{"formula": "AuScSn", "case": "thin film exposing the (101̄0) face, ~8 Å thick, indexed on the ordered crystal's axes, outermost Au replaced by Ag", "xc": "DFT (PBEsol)", "average DOS within approximately ±0.2 eV of the Fermi level [states/eV per atom]": 0.690}
{"formula": "Ag₂Al₂Co", "sg": "I4mm", "case": "(110) surface, 14.6 Å slab", "xc": "r²SCAN+rVV10", "average DOS within approximately ±0.2 eV of the Fermi level [states/eV per atom]": 0.397, "spin polarisation near the Fermi level [%]": -13.18, "maximum spin magnetic moment on a single atom [Bohr magnetons]": 1.681}
{"formula": "NOSc₂", "sg": "C2/c", "case": "(001) surface, 4.4 Å slab", "xc": "DFT (r2SCAN)", "average DOS within approximately ±0.2 eV of the Fermi level [states/eV per atom]": 0.521}
{"formula": "Rh₂Ti", "case": "thin film exposing the (010) face, thickness t ≈ 12 Å", "xc": "DFT (r2SCAN)", "average DOS within approximately ±0.2 eV of the Fermi level [states/eV per atom]": 0.788}
{"formula": "Al₃NiTa₂", "sg": "P6₃/mmc", "case": "(101̄0) surface, 13.2 Å slab", "xc": "TASK", "average DOS within approximately ±0.2 eV of the Fermi level [states/eV per atom]": 0.486}
{"formula": "HfPd₂Pt", "sg": "I4/mmm", "case": "(100) surface, 5.9 Å slab", "xc": "r²SCAN+D3(BJ)", "average DOS within approximately ±0.2 eV of the Fermi level [states/eV per atom]": 0.474}
{"formula": "GeNi₃Pd₂Si₃", "sg": "Amm2", "case": "(010) surface, 5.4 Å slab", "xc": "DFT (r2SCAN)", "average DOS within approximately ±0.2 eV of the Fermi level [states/eV per atom]": 0.643}
{"formula": "Cr₃Si₄", "sg": "I4/mmm", "case": "(110) surface, 4.3 Å slab", "xc": "r²SCAN+SOC", "average DOS within approximately ±0.2 eV of the Fermi level [states/eV per atom]": 0.448, "maximum spin magnetic moment on a single atom [Bohr magnetons]": 1.904, "maximum magnitude of the site-projected orbital moment [Bohr magnetons]": 0.002}
{"formula": "Au₂Ga₂Sb", "sg": "P6₃/mmc", "xc": "PBEsol+D3(BJ)", "average DOS within approximately ±0.2 eV of the Fermi level [states/eV per atom]": 0.333}
{"formula": "Au₅Ta", "sg": "C2/m", "case": "(100) surface, 17.9 Å slab", "xc": "vdW-DF3-opt1", "average DOS within approximately ±0.2 eV of the Fermi level [states/eV per atom]": 0.467}
{"formula": "CaMgYZn", "sg": "P4mm", "case": "(110) surface, 12.6 Å slab", "xc": "DFT (r2SCAN)", "average DOS within approximately ±0.2 eV of the Fermi level [states/eV per atom]": 0.891}
{"formula": "NiSiW", "sg": "Pnma", "case": "(001) surface, 3.5 Å slab", "xc": "hybrid DFT (HSE06)", "average DOS within approximately ±0.2 eV of the Fermi level [states/eV per atom]": 0.589}
{"formula": "Ca₂Pd₆Sb", "sg": "C2/m", "xc": "DFT (LDA)", "average DOS within approximately ±0.2 eV of the Fermi level [states/eV per atom]": 0.474}
{"formula": "Nb₃Ta₁₀", "sg": "P1̄", "case": "(010) surface, 5.4 Å slab", "xc": "hybrid DFT (HSE06)", "average DOS within approximately ±0.2 eV of the Fermi level [states/eV per atom]": 1.126}
{"formula": "CuTiZr₂", "case": "thin film exposing the (110) face, thickness t ≈ 11 Å", "xc": "DFT (PBEsol)", "average DOS within approximately ±0.2 eV of the Fermi level [states/eV per atom]": 1.308}
{"formula": "Ir₃Ni", "sg": "P4/mmm", "xc": "hybrid DFT (HSE06)", "average DOS within approximately ±0.2 eV of the Fermi level [states/eV per atom]": 0.700, "Fermi velocity averaged over the Fermi surface [10⁵ m/s]": 5.945}